Simulation summary

Cs2AuSn (space group I-42m); r²SCAN; net magnetic moment μ 0.00 Bohr magnetons per atom
Mg$_3$(BO$_3$)(CO$_3$)(OH) (space group P$\bar{1}$, #2); HSE; calculated minimum direct energy gap 7.50 eV; ρ$_{calc}$ 2.89 g cm⁻³; energy above the lowest-energy combination of other phases 28 meV atom⁻¹
Fe24AsS23 (space group P4mm); r²SCAN; heat of formation -0.52 eV/atom
Cu$_2$Se$_3$ (space group Pbam, #55), NSP calculation; r²SCAN+rVV10; ρ$_{calc}$ 5.89 g cm⁻³; cohesive energy of the solid 3.41 eV/atom; DOS(E$_F$) 0.463 per eV per atom